DFT results

GaN [P63mc], Be on Ga's site at the perfect basal screw dislocation, Burgers vector 1/3⟨11-20⟩, line along ⟨11-20⟩, core structure: shuffle set, in the middle of a six-membered ring, one defect per 12.7 Å of line by DFT (r2SCAN) → nearest-neighbor distance of Be at the dislocation core, charge state -1 1.63 Å, Loewdin partial charge of the beryllium atom at the dislocation core, for overall defect charge -1 1.57 e, lowest-energy site to core center distance (q = -1) 2.1 Å, percentage excess in Voronoi volume, in the pristine core, at its preferred site in charge state -1 0.2 %